First-principles data

crystal, space group, theory, remark, highest Γ-point phonon frequency [cm-1]
WCoGe, Pnma, MACE-MPA-0 (machine-learned potential), without LO-TO splitting, 283
ordered Mg0.4Hg0.4Zn0.2Se, Imm2, GGA-PBEsol, without LO-TO splitting, 315